| Compound | Symmetry | System | Functional | Remark | Result |
|---|---|---|---|---|---|
| ordered In0.25Al0.75Sb | P3m1, #156 | - | DFT (r2SCAN) | - | lowest optical phonon frequency at Γ (imaginary shown as negative) 34.63 cm^-1; κl,avg (300 K) 19.33 W/m·K; κL perpendicular to c at room temperature 23.14 W/m·K; lattice contribution to the c-axis thermal conductivity at room temperature 11.72 W/m·K; average κL at room temperature (isotopically pure) 19.73 W/m·K |
| YMn2Si2 | I4/mmm | on the lattice of ScMn2Si2 | DFT (r2SCAN) | doubtful | lowest optical phonon frequency at Γ (imaginary shown as negative) 196.7 cm^-1 |